DFT results

According to DFT (r2SCAN), Ca5AgZn2 [I4/mcm] has an interband ε2 (0.5 eV) of 87, an interband ε2 (0.75 eV) of 47, an interband ε2 (1 eV) of 32, an interband ε2 (1.25 eV) of 18, an interband ε2 (1.5 eV) of 12 and an interband ε2 (2 eV) of 7.0.

According to DFT (r2SCAN), NbWB [Cmcm] has an interband ε2 (0.5 eV) of 53, an interband ε2 (0.75 eV) of 44, an interband ε2 (1 eV) of 36, an interband ε2 (1.25 eV) of 30, an interband ε2 (1.5 eV) of 27 and an interband ε2 (2 eV) of 25.

According to DFT (r2SCAN), LaMgIr [P-62m] has an interband ε2 (0.5 eV) of 71, an interband ε2 (0.75 eV) of 61, an interband ε2 (1 eV) of 54, an interband ε2 (1.25 eV) of 31, an interband ε2 (1.5 eV) of 23 and an interband ε2 (2 eV) of 20.

At the r²SCAN+rVV10 level, Ca2Zn3Bi4 [Cmce] shows an interband ε2 (3 eV) of 19 and an interband ε2 (5 eV) of 6.3.

At the DFT (r2SCAN) level, Sr2PdGaN [P21/m] shows an interband ε2 (0.5 eV) of 53, an interband ε2 (0.75 eV) of 29, an interband ε2 (1 eV) of 10, an interband ε2 (1.25 eV) of 5.6, an interband ε2 (1.5 eV) of 3.8 and an interband ε2 (2 eV) of 3.0.

At the DFT (r2SCAN) level, Sr2RhAg2 [C2/m] shows an interband ε2 (3 eV) of 8.7 and an interband ε2 (5 eV) of 2.8.

According to DFT (r2SCAN), TaFeRuGe [F-43m] has an interband ε2 (0.5 eV) of 36, an interband ε2 (0.75 eV) of 28, an interband ε2 (1 eV) of 24, an interband ε2 (1.25 eV) of 23, an interband ε2 (1.5 eV) of 19 and an interband ε2 (2 eV) of 20.

At the r²SCAN+rVV10 level, Ba2Pd2SbAs [P-6m2] shows an interband ε2 (0.5 eV) of 6.1, an interband ε2 (0.75 eV) of 11, an interband ε2 (1 eV) of 21, an interband ε2 (1.25 eV) of 6.8, an interband ε2 (1.5 eV) of 4.9 and an interband ε2 (2 eV) of 9.5.